Formula; Symmetry; System; Theory; Remark; Result
SnGe2SiSe8; P-4; +0.5% biaxial strain in the (100) plane; DFT-PBEsol; -; "E_strained − E_unstrained 0.166 meV/atom; average in-plane stress (tensile positive) 0.230 GPa"
Fe2NpSi2; I4/mmm, tetragonal; under biaxial strain of +4.5% in the (001) plane; MACE-MPA-0 (machine-learned potential); -; "E_strained − E_unstrained 37.30 meV/atom; average in-plane stress (tensile positive) 8.814 GPa"
LaPbRuSi; P21/m, monoclinic; -1% [010] uniaxial strain; PET-OMat-S (machine-learned potential); -; "E_strained − E_unstrained 0.790 meV/atom; σ (uniaxial, tension positive) -1.131 GPa"
Al3Cr; I4/mmm, tetragonal; +1% [001] uniaxial strain; DFT-PBEsol; not the ground state; "E_strained − E_unstrained 0.775 meV/atom; σ (uniaxial, tension positive) 1.872 GPa"
Ag2InBi3; Amm2; +0.5% biaxial strain in the (001) plane; PET-OMat-S (machine-learned potential); doubtful: it relaxed to a cell whose proportions differ from the given one's by over 8%; "E_strained − E_unstrained 0.482 meV/atom; average in-plane stress (tensile positive) 0.540 GPa"
CrCoPt2; P4/mmm; +1.5% biaxial strain in the (001) plane; MACE-MPA-0 (machine-learned potential); -; "E_strained − E_unstrained 6.409 meV/atom; average in-plane stress (tensile positive) 4.676 GPa"
PTa; I41md, tetragonal; -1% [001] uniaxial strain; hybrid DFT (HSE06); -; "E_strained − E_unstrained 1.142 meV/atom; σ (uniaxial, tension positive) -2.395 GPa"
CGe4SiSn4; P1, triclinic; under biaxial strain of +0.5% in the (001) plane; DFT-PBEsol; -; "E_strained − E_unstrained 0.395 meV/atom; average in-plane stress (tensile positive) 0.645 GPa"
Al6NiPtTi4; Imm2, orthorhombic; under biaxial strain of +0.5% in the (001) plane; EAM (force field); -; "E_strained − E_unstrained 0.249 meV/atom; average in-plane stress (tensile positive) 0.481 GPa"
Hf2Zr3N4; P-3m1; +1.5% biaxial strain in the (0001) plane; DFT (r2SCAN); doubtful; E_strained − E_unstrained 7.629 meV/atom
ordered PtGeTe0.5Se0.5; P21, monoclinic; +1% [010] uniaxial strain; DFT (r2SCAN); -; "E_strained − E_unstrained 1.284 meV/atom; σ (uniaxial, tension positive) 2.188 GPa"
ordered Ba1.5Sr0.5MgSi2O7; Cm, monoclinic; +3% uniaxial deformation along [010], cell otherwise fixed; DFT (r2SCAN); -; "E_strained − E_unstrained 6.148 meV/atom; σ (uniaxial, tension positive) 4.756 GPa"